Computed values

Within ωB97M-V/SMD//B3LYP-D4 with no outer waters, the uncharged aqueous species [MnCl3(H2O)3] (spin quintet, in an octahedral ligand field) is found to have a lowest Wiberg bond order from Mn to Cl of 0.50, a highest Wiberg bond order from Mn to Cl of 0.58, a lowest Wiberg bond order from Mn to water of 0.14 and a highest Wiberg bond order from Mn to water of 0.22.